{"compound": "indium arsenide (InAs)", "system": "B at an interstitial site, in the growth that favours it most, with chemical potentials relative to the elements of -0.12 eV for B", "method": "r²SCAN+rVV10 with HSE06 band edges", "remark": "a lower state may be missing; not checked against measurements", "formation energy with Fermi level at valence band top (charge +3) [eV]": 3.13, "formation energy with Fermi level at valence band top (charge +2) [eV]": 3.36, "formation energy with Fermi level at valence band top (charge +1) [eV]": 3.23, "formation energy with Fermi level in mid gap [eV]": 3.44}
{"compound": "3C-SiC", "space_group": "F-43m", "system": "substitutional Hf impurity at the C site, with the pure elements as reservoirs", "method": "HSE06", "remark": "a hybrid suits this metal reservoir poorly; not checked against measurements", "formation energy with Fermi level at valence band top (charge 0) [eV]": 9.32}
{"compound": "diamond-cubic Ge", "space_group": "Fd-3m", "system": "interstitial Cl, in the growth that favours it most, with chemical potentials relative to the elements of -1.37 eV for Cl", "method": "r²SCAN with HSE06 band edges + a hydrogenic model with r²SCAN's band mass", "remark": "an unsure finite-size correction; a lower state may be missing; not checked against measurements", "formation energy with Fermi level at valence band top (charge 0) [eV]": 3.65}
{"compound": "zinc telluride (ZnTe)", "system": "Ti at an interstitial site, in the growth that favours it most, with chemical potentials relative to the elements of -0.75 eV for Ti", "method": "r²SCAN+rVV10 with HSE06 band edges", "remark": "a lower state may be missing; an unsure finite-size correction; not checked against measurements", "formation energy with Fermi level at valence band top (charge +4) [eV]": 1.03, "formation energy with Fermi level at valence band top (charge +3) [eV]": 0.47}
{"compound": "Si2ON2", "space_group": "Cmc21", "system": "substitutional Ga impurity at the Si site, in the growth that favours it most, with chemical potentials relative to the elements of -0.27 eV for Ga and -1.69 eV for Si", "method": "r²SCAN with HSE06 band edges", "remark": "not checked against measurements", "formation energy with Fermi level at valence band top (charge -1) [eV]": 4.16, "formation energy with Fermi level in mid gap [eV]": 0.86}
{"compound": "zinc-blende BN", "system": "substitutional Y impurity at the B site, with chemical potentials relative to the elements of 0 eV for Y and 0 eV for B", "method": "r²SCAN with HSE06 band edges + a polaron self-interaction correction", "remark": "not converged with the cell's size; not checked against measurements", "formation energy with Fermi level at valence band top (charge +1) [eV]": 9.22}
{"compound": "monoclinic As2Te3", "system": "substitutional F impurity at the Te site, on the 4i site with 3 As neighbours at a mean 2.82 Å, in the growth that favours it most, with chemical potentials relative to the elements of -3.07 eV for F and -0.01 eV for Te", "method": "r²SCAN+rVV10 with HSE06 band edges", "remark": "not checked against measurements", "formation energy with Fermi level at valence band top (charge +1) [eV]": 0.48, "formation energy with Fermi level at valence band top (charge -1) [eV]": 1.57, "formation energy with Fermi level in mid gap [eV]": 0.87}
{"compound": "B-Nb2O5", "system": "P at an interstitial site, in the growth that favours it most, with chemical potentials relative to the elements of -1 eV for P", "method": "r²SCAN with HSE06 band edges", "remark": "a lower state may be missing; not checked against measurements", "formation energy with Fermi level at valence band top (charge +4) [eV]": -10.27}
{"compound": "cristobalite-like GeSe2", "space_group": "I-42d", "system": "substitutional Si impurity at the Ge site, in the growth that favours it most, with chemical potentials relative to the elements of -1.5 eV for Si and -0.9 eV for Ge", "method": "r²SCAN+rVV10 with HSE06 band edges", "remark": "not checked against measurements", "formation energy with Fermi level at valence band top (charge 0) [eV]": -0.01, "formation energy with Fermi level in mid gap [eV]": -0.01}
{"compound": "rutile MgF2", "space_group": "P42/mnm", "system": "interstitial O, with the pure elements as reservoirs", "method": "HSE06", "remark": "a lower state may be missing; the guest may have taken a host atom's site; not checked against measurements", "formation energy with Fermi level at valence band top (charge -2) [eV]": 14.47}
{"compound": "anatase TiO2", "space_group": "I41/amd", "system": "substitutional Fe impurity at the Ti site, with the pure elements as reservoirs", "method": "HSE06", "remark": "not converged with the cell's size; a hybrid suits this metal reservoir poorly; not checked against measurements", "formation energy with Fermi level at valence band top (charge -2) [eV]": 11.26}
{"compound": "AlSb", "space_group": "F-43m", "system": "Si on Sb's site, in the growth that favours it most, with chemical potentials relative to the elements of 0 eV for Si and -0.48 eV for Sb", "method": "r²SCAN+rVV10 with HSE06 band edges + a hydrogenic model with r²SCAN's band mass", "remark": "not checked against measurements", "formation energy with Fermi level at valence band top (charge 0) [eV]": 1.19}
{"compound": "ferroelectric orthorhombic ZrO2", "system": "substitutional C impurity at the O site, on the 4a site with 3 Zr + 1 O neighbours at a mean 2.23 Å, with the pure elements as reservoirs", "method": "HSE06", "remark": "not checked against measurements", "formation energy with Fermi level at valence band top (charge -2) [eV]": 15.14}
{"compound": "scandium aluminum nitride (ScAl7N8)", "space_group": "Cm", "system": "substitutional W impurity at the Sc site, an ordered alloy, in the growth that favours it most, with chemical potentials relative to the elements of 0 eV for W and -3.33 eV for Sc", "method": "r²SCAN with HSE06 band edges", "remark": "the host itself is unstable; the chemical potentials are unsure; an unsure finite-size correction; not checked against measurements", "formation energy with Fermi level at valence band top (charge +3) [eV]": -5.86, "formation energy with Fermi level at valence band top (charge -3) [eV]": 18.78}
{"compound": "YAG (Y3Al5O12)", "space_group": "Ia-3d", "system": "interstitial As, in the growth that favours it most, with chemical potentials relative to the elements of 0 eV for As", "method": "r²SCAN with HSE06 band edges", "remark": "a lower state may be missing; an unsure finite-size correction; not checked against measurements", "formation energy with Fermi level at valence band top (charge +5) [eV]": -5.83, "formation energy with Fermi level at valence band top (charge +4) [eV]": -3.97, "formation energy with Fermi level at valence band top (charge +3) [eV]": -2.94, "formation energy with Fermi level in mid gap [eV]": 6.44}
{"compound": "In4AsP3", "space_group": "P-43m", "system": "substitutional H impurity at the P site, an ordered alloy, in the growth that favours it most, with chemical potentials relative to the elements of -0.71 eV for H and -0.7 eV for P", "method": "r²SCAN+rVV10 with HSE06 band edges", "remark": "not checked against measurements", "formation energy with Fermi level at valence band top (charge +2) [eV]": 1.57, "formation energy with Fermi level at valence band top (charge +1) [eV]": 2.24, "formation energy with Fermi level at valence band top (charge 0) [eV]": 2.40, "formation energy with Fermi level at valence band top (charge -1) [eV]": 3.90, "formation energy with Fermi level at valence band top (charge -2) [eV]": 5.25, "formation energy with Fermi level in mid gap [eV]": 2.40}